Calculated properties

crystal	space group	method	remark	formation enthalpy [eV per atom]	expt.
monoclinic Pd₂PtSi₄Ti	Pm, monoclinic	r2SCAN meta-GGA	doubtful: it relaxed to a cell whose proportions differ from the given one's by over 8%	-0.5	-
orthorhombic BiOCl (bismuth(III) oxychloride)	Pnma, orthorhombic	r2SCAN+D4	doubtful: it includes the strain energy of another functional's geometry	-1.4	BiOCl (P4/nmm): formation enthalpy = -366.9 kJ/mol, or -1.268 eV/atom (298.15 K)
HgNiAs2O7	C2/c	PBE+U	-	-1.4	-
NbPt2Si3	Pmc21	r2SCAN meta-GGA	-	-0.7	-
L11 CuNi	-	DFT (PBE)	doubtful: it includes the strain energy of another functional's geometry	0.0	-
monoclinic ordered Hf₀.₅Zr₀.₅O₂	C2/m, monoclinic	SevenNet-0 (machine-learned potential)	-	-3.5	-
hexagonal AsCrPt	P6̄2m, hexagonal	DFT (PBE)	-	-0.1	-
monoclinic Al₃AsPSb	Cm, monoclinic	DFT (PBEsol)	-	-0.3	-